First-principles data

compound & space group & functional & result \\
\hline
Mn4Fe8CoNi & C2, #5 & MEAM (force field) & shear modulus (Hill average) 49.53 GPa; Young's modulus (Hill average) 135.0 GPa; highest zone-centre vibration of the computed cell 255.4 cm⁻¹; energy of mixing from Mn2Fe4Co and Mn2Fe4Ni in the Imm2 structure 0.258 meV/atom; Poisson's ratio (Hill average) 0.363; longitudinal speed of sound in a polycrystal 5.413 km/s \\
CrRu2Pt3 & Amm2, #38 & PET-OMat-S (machine-learned potential) & shear modulus (Hill average) 100.6 GPa; Young's modulus (Hill average) 265.9 GPa; highest zone-centre vibration of the computed cell 211.2 cm⁻¹; energy of mixing from CrRu5 and CrPt5 in the P-62m structure -2.580 meV/atom; Poisson's ratio (Hill average) 0.322; longitudinal speed of sound in a polycrystal 4.853 km/s \\
SrCaAg3 & Cmcm & PET-MAD-S 1.6 (machine-learned potential) & shear modulus (Hill average) 17.47 GPa; Young's modulus (Hill average) 45.83 GPa; Poisson's ratio (Hill average) 0.312; longitudinal speed of sound in a polycrystal 3.372 km/s; transverse speed of sound in a polycrystal 1.764 km/s; elastic Debye temperature 196.6 K \\
Cd5PbS6 & C2/m, #12 & PET-OMat-S (machine-learned potential) & shear modulus (Hill average) 29.40 GPa; Young's modulus (Hill average) 76.02 GPa; highest zone-centre vibration of the computed cell 253.4 cm⁻¹; energy of mixing from PbS and CdS in the Fm-3m structure 8.513 meV/atom; Poisson's ratio (Hill average) 0.293; longitudinal speed of sound in a polycrystal 4.063 km/s \\